O vacancy near the interface of monoclinic HfO2(001) on amorphous SiO2, 1.5 Å into the monoclinic HfO2 from interface 1, total charge 0, reaction: the O vacancy + H2 → 2 H on its cations by r²SCAN (remark: one path at one site in one model; the H2 is bound to the site; not checked against measurements) → energy change from the isolated neutral site and gaseous H2 to the final state -1.54 eV
vacant O site near the boundary between non-crystalline HfO2 and non-crystalline InGaZnO4, 0.1 Å into the amorphous InGaZnO4 from interface 2, total charge 0, reaction: the O vacancy + H2 → 2 H on its cations by HSE06 (remark: one path at one site in one model; not checked against measurements) → energy change from the isolated neutral site and gaseous H2 to the final state 0.47 eV
an O vacancy near the interface of amorphous La2O3 on amorphous SiO2, 1.8 Å into the amorphous La2O3 from interface 1, total charge 0, reaction: the O vacancy + H2 → 2 H on its cations by r2SCAN+rVV10 (remark: one path at one site in one model; the products have a lower arrangement; a lower spin state wasn't relaxed; not checked against measurements) → energy change from the isolated neutral site and gaseous H2 to the final state -2.32 eV
vacant O site near the boundary between non-crystalline Al2O3 and non-crystalline InGa3Zn2O8, 1.9 Å into the amorphous Al2O3 from interface 2, total charge 0, reaction: the O vacancy + H2 → 2 H on its cations by HSE06 (remark: one path at one site in one model; not checked against measurements) → energy change from the isolated neutral site and gaseous H2 to the final state -0.03 eV
an O vacancy near the interface of Al2O3 on Al0.25Ga0.75N(0001), 0.8 Å into the amorphous Al2O3 from interface 1, the Ga face, (0001), of Al0.25Ga0.75N against Al2O3, total charge 0, reaction: the O vacancy + H2 → 2 H on its cations by HSE06 (remark: one path at one site in one model; an end point may not be fully relaxed; the path dips below its end; the products have a lower arrangement; not checked against measurements) → energy change from the isolated neutral site and gaseous H2 to the final state 0.65 eV
defect-free In–O bond near the amorphous Al2O3/bixbyite In2O3(001) heterointerface, 0.3 Å into the amorphous Al2O3 from interface 1, total charge 0, reaction: In-O + H2 → In-H + H-O by HISS (remark: one path at one site in one model; the bonds that change differ from those named; the products have a lower arrangement; not checked against measurements) → energy change from the isolated neutral site and gaseous H2 to the final state 0.69 eV
an O vacancy near the interface of amorphous Al2O3 on amorphous In3GaZn2O8, 2.1 Å into the amorphous Al2O3 from interface 2, total charge 0, reaction: the O vacancy + H2 → 2 H on its cations by r2SCAN+rVV10 (remark: one path at one site in one model; may include a change elsewhere in the stack; not checked against measurements) → energy change from the isolated neutral site and gaseous H2 to the final state -0.58 eV
vacant O site near the boundary between non-crystalline HfO2 and non-crystalline In2O3, 5.4 Å into the amorphous HfO2 from interface 1, total charge 0, reaction: the O vacancy + H2 → 2 H on its cations by r2SCAN+rVV10 (remark: one path at one site in one model; may include a change elsewhere in the stack; not checked against measurements) → energy change from the isolated neutral site and gaseous H2 to the final state -1.34 eV